Calculated properties

Task: estimate the r2SCAN+rVV10 result for the band of the torsion of OH bonded to Si (one mode per cell) at the reacting site before the step O-H* + SiMe3(NEt2) → O-SiMe2(NEt2)* + CH4 on amorphous SiO₂ with 4.1 OH/nm² (in-plane cell area of 1.5 nm²) (remark: not checked against measurements; one small patch, and a learned potential made the glass; less sure, as it couples to atoms that were held).
Answer: integrated IR absorption intensity per cell, polarised along the surface normal 22 km/mol